alpha-Al2O3 (space group R-3c), C on O's site, neutral, 2 unpaired electrons
functional: DFT-PBEsol
smallest eigenvalue of the on-site force-constant matrix of C: 6.1 eV/Å²
middle eigenvalue of the on-site force-constant matrix of C: 15.4 eV/Å²
maximum principal value of the onsite force-constant tensor Φii of the carbon atom: 28.8 eV/Å²